Crystal; Symmetry; Case; Method; Mean isomer shift against InSb [mm/s]
Zr2Sb; P-62m, No. 189; Sb-121 Mossbauer data; r²SCAN; 2.29
Ca2NiRh4Sb3; P-4m2; 121Sb Mössbauer spectrum; r²SCAN; 2.00
CaZnSb2; Pnma; 121Sb Mössbauer spectrum; r²SCAN+rVV10; -0.28
AuSb3; R-3m, No. 166; Sb-121 Mossbauer data; r²SCAN+rVV10; -2.20
FeAuSb6; C2/m, No. 12; Sb-121 Mossbauer data; r²SCAN+rVV10; -1.22
Sc3HfSb4; Cmmm; 121Sb Mössbauer spectrum; r²SCAN+rVV10; 1.51
Sr2Ag3AuSb4; P-4m2, No. 115; Sb-121 Mossbauer data; r²SCAN+rVV10; -0.37
SrSb2F10; Cc, No. 9; Sb-121 Mossbauer data; r²SCAN+rVV10; 1.61